Calculated properties

[r²SCAN] CoCsBr₃ (space group #221) (remark: not the ground state): formation energy = -1.19 eV per atom
[r²SCAN] Rh₃YB₂ (space group #191): formation energy = -0.78 eV per atom
[SCAN] Cd₄Te₃S (space group #221): formation energy = -0.34 eV per atom
[r²SCAN] AgGaTe2 (space group Ima2): formation energy = -0.27 eV per atom [expt.: AgGaTe2 (I-42d): formation enthalpy = -140.2 kJ/mol]
[PET-MAD-S 1.6 (machine-learned potential)] NaAuSe (space group Cmcm): formation energy = -0.73 eV per atom
[HSE] Cd4Mg3S6Se (space group R3m) (remark: doubtful: it includes the strain energy of another functional's geometry): formation energy = -1.06 eV per atom
[MACE-MPA-0 (machine-learned potential)] Ti₂SnBaO₆ (space group #8): formation energy = -2.83 eV per atom
[DFT-LDA] germanium carbide (GeC) (space group #194) (remark: doubtful: it includes the strain energy of another functional's geometry): formation energy = 0.92 eV per atom
[r²SCAN] LuLiCs₂I₆ (space group #225): formation energy = -1.79 eV per atom
[mBEEF] Ta2MoCo6Al3 (space group P4/mmm) (remark: doubtful: it includes the strain energy of another functional's geometry): formation energy = -0.37 eV per atom
[RPA@r²SCAN] LiScPb2O6 (space group R3) (remark: doubtful: it includes the strain energy of another functional's geometry): formation energy = -1.85 eV per atom
[MACE-MPA-0 (machine-learned potential)] CuNi₂Ru₃ (space group #156): formation energy = 0.15 eV per atom
[HSE] AgCo₂Sb₄ (space group #166): formation energy = 0.11 eV per atom
[MACE-MPA-0 (machine-learned potential)] FeCd2SeTe2 (space group C2/m): formation energy = -0.13 eV per atom
[DFT-LDA] MgNi₂AgSc₄ (space group #166) (remark: doubtful: it includes the strain energy of another functional's geometry): formation energy = -0.23 eV per atom
[HSE] Mg₂Ba₂Sb₃ (space group #12): formation energy = -0.99 eV per atom
[GGA-PBEsol] Y2CoNi (space group P4/mmm): formation energy = -0.23 eV per atom
[r²SCAN] CdZnHfMg (space group #139): formation energy = -0.11 eV per atom
[GGA-PBEsol] Pt₄GeS₄Se (space group #160): formation energy = -0.07 eV per atom
[r²SCAN] Al₃Se₂ (space group #166): formation energy = -0.28 eV per atom
[GGA-PBEsol] NiWSc (space group #74): formation energy = -0.10 eV per atom
[DFT-LDA] CuCsAs (space group #12) (remark: doubtful: it includes the strain energy of another functional's geometry): formation energy = -0.24 eV per atom
[revTPSS] Tl₄CuAg₃Te₈ (space group #81) (remark: doubtful: it includes the strain energy of another functional's geometry): formation energy = -0.01 eV per atom
[GGA-PBEsol] MgCaF₄ (space group #63): formation energy = -3.63 eV per atom
[r²SCAN] SnPd₅Ge (space group #123): formation energy = -0.53 eV per atom
[GGA-PBEsol] Sn₂Cu₂Y (space group #129): formation energy = -0.40 eV per atom
[HSE] CoFeBa₆C₈ (space group #2) (remark: doubtful): formation energy = 0.06 eV per atom
[PET-OMAD-S (machine-learned potential)] TlY₂RbSe₄ (space group #187): formation energy = -1.56 eV per atom
[mBEEF] RuSrBa₂S₆ (space group #87) (remark: doubtful: it includes the strain energy of another functional's geometry): formation energy = -1.32 eV per atom
[r²SCAN] Co4AuGa5 (space group P4/mmm): formation energy = -0.16 eV per atom
[PET-OMat-S (machine-learned potential)] In₅BNAs₅ (space group #8): formation energy = 0.01 eV per atom
[GGA-PBEsol] MgCaPH (space group #186): formation energy = -0.80 eV per atom